First-principles data

ωB97M-V/SMD//B3LYP-D4 predicts that In-N bond breaking by H2O in the water-solvated In(NH2)2(NH3)-NHIn(NH2)2(NH3) cluster model of InN (3 extra explicit H2O, pure water, hydrolysis reaction) (remark: this method missed its lab check; the metal has fewer neighbors than in many solids, so may react far more easily than its film; the metal may hold too few waters; ωB97M-V's barriers on metals are below measured ones; forms with a further bridge, which can be much lower, were left out) has a gas-phase electronic term ΔE‡_gas of the Gibbs energy of activation at 25 °C of 60.7 kJ/mol, a continuum solvation contribution to the Gibbs energy of activation at 25 °C of -18.3 kJ/mol, a zero-point correction to the Gibbs free energy barrier at 25 °C of -0.7 kJ/mol, a thermal enthalpy term ΔH‡_therm of the Gibbs energy of activation at 25 °C of -1.8 kJ/mol and a -TΔS term in the Gibbs free energy barrier at 25 °C of 2.8 kJ/mol.